Crystal & Space group & Case & Functional & Remark & Result \\
\hline
(112̄0)-oriented wurtzite MgTe surface & - & top layer MgTe, then MgTe, from the bulk band edges & DFT-HSE06 & - & conduction band minimum below the vacuum level 3.00 eV \\
(101̄0)-oriented D019 Mg₃Sn surface & - & top layer 2 Mg, then MgSn & DFT-r2SCAN & - & average surface stress (f_xx + f_yy)/2 (positive in tension) 1.0 N/m \\
Ca₂HfO₄ & Pbam, No. 55 & Cl_{O} defect, Wyckoff position 4g (0.23, 0.04, 0) & r2SCAN with HSE06 band edges & further charges may be stable & unpaired-electron count n_unp at a net charge of +1 0.00; unpaired-electron count n_unp at a net charge of 0 1 \\
GaP₁₋ₓAsₓ (x = 0.109) & F4̄3m, No. 216 & random-alloy phase & DFT-HSE06 & - & calculated band gap 2.21 eV \\
(101)-oriented scheelite GdVO₄ surface & - & top layer Gd, then O, from the bulk band edges & DFT-HSE06 & - & conduction band minimum below the vacuum level 2.29 eV \\
cubic Na₂S & - & V_{Na} defect & r2SCAN with HSE06 band edges & further charges may be stable & unpaired-electron count n_unp at a net charge of 0 1; unpaired-electron count n_unp at a net charge of -1 0.00 \\
C15 HfZn2 & Fd-3m & (100) surface, ending in half a plane of Hf over 2 Zn & DFT-r2SCAN & - & displacement of surface hafnium atoms away from the middle of the slab -0.27 Å \\
rhombohedral LaAlO₃ & - & Mg_{La} defect, at the chemical potential limit most favorable to the defect & r2SCAN with HSE06 band edges & - & formation energy with the Fermi level at midgap 1.26 eV \\
(CuₓAg₁₋ₓ)₂O (x = 0.25) & Pn3̄m, No. 224 & random-alloy phase & DFT-r2SCAN & - & mean atomic volume 16.5 Å^3/atom \\
(100)-oriented Cr₂IrB₂ surface & Pnnm, No. 58 & top layer Cr, then IrB₂ & DFT-r2SCAN & - & displacement of surface chromium atoms away from the middle of the slab -0.06 Å \\
HfS2 & Fd-3m & (100) surface, ending in HfS2 over HfS2 & DFT-r2SCAN & - & γ_surf 0.60 J/m^2 \\
ZrSe₃ & P2₁/m, No. 11 & As_{Se} defect, 2e Wyckoff site, (x, y, z) = (0.61, 0.25, 0.83) & r2SCAN+rVV10 with HSE06 band edges & - & (0/+1) donor level above the valence band 0.04 eV; (0/+1) donor level below the conduction band 1.00 eV; (-1/0) acceptor level above the valence band 0.50 eV; (-1/0) acceptor level below the conduction band 0.54 eV \\
(010)-oriented Ba₂CrO₄ surface & P2₁/c, No. 14 & top layer a half-occupied layer of Ba₂O₂, then Ba, pattern: 2 of 2 that end so, from the bulk band edges & r2SCAN+U & - & conduction band minimum below the vacuum level 0.54 eV \\
(101̄0)-oriented Mg₃MnH₇ surface & P6₃/mmc, No. 194 & top layer Mg₂H₃, then 4 H, from the bulk band edges & DFT-r2SCAN & - & E_vac − E_VBM 3.58 eV \\
(010)-oriented X1-Y₂SiO₅ surface & - & top layer O, then Y₂O₂ & DFT-r2SCAN & - & γ_surf 1.13 J/m^2 \\
(112)-oriented Mn₂RuSn surface & I4̄m2, No. 119 & top layer Mn₂RuSn, then Mn₂RuSn & DFT-r2SCAN & - & average surface stress (f_xx + f_yy)/2 (positive in tension) 2.2 N/m \\
BaMg2Ti2O7 & Imm2 & (010) surface, ending in half a plane of BaO over TiO2, from the bulk band edges & DFT-r2SCAN & - & conduction band minimum below the vacuum level 1.90 eV \\
Ni4B3 & C2/c & dilute Cr solute & DFT-r2SCAN & it replaces Ni; with a chemical potential of -0.48 eV for the replaced atom & solution enthalpy referenced to the pure solute element -0.05 eV \\
(101)-oriented Th₂Ge surface & I4/mcm, No. 140 & top layer Th, then Ge & DFT-r2SCAN & - & γ_surf 1.36 J/m^2 \\
cubic AlAs & - & As_{Al} defect & r2SCAN with HSE06 band edges & - & (+1/+2) double donor level above the valence band 0.55 eV; (+1/+2) double donor level below the conduction band 1.54 eV; (0/+1) donor level above the valence band 1.08 eV; (0/+1) donor level below the conduction band 1.01 eV \\
Al2Ge2O7 & C2/c & Ga on Ge's site, in the growth that favours it most & r2SCAN with HSE06 band edges & - & formation energy E_f of the defect with charge +1 for a Fermi level at the top of the valence band 1.59 eV; formation energy E_f of the defect with charge 0 for a Fermi level at the top of the valence band 2.09 eV; formation energy E_f of the defect with charge -1 for a Fermi level at the top of the valence band 3.75 eV \\
Mg2SnGeP4 & I-4 & Mg on Sn's site & r2SCAN with HSE06 band edges & - & (-2/-1) double acceptor level above the valence band 0.74 eV; (-2/-1) double acceptor level below the conduction band 1.54 eV \\
Sr₄Ir₆O₁₉ & I23, No. 197 & - & DFT-r2SCAN & - & E_form -1.56 eV per atom \\
LaPS & Pnma, No. 62 & N_{S} defect, growth environment most conducive to this defect, lattice site 4c (0.49, 0.25, 0.68) & r2SCAN with HSE06 band edges & further charges may be stable & formation energy E_f of the defect with charge +1 for a Fermi level at the top of the valence band 3.23 eV; formation energy E_f of the defect with charge -1 for a Fermi level at the top of the valence band 2.66 eV \\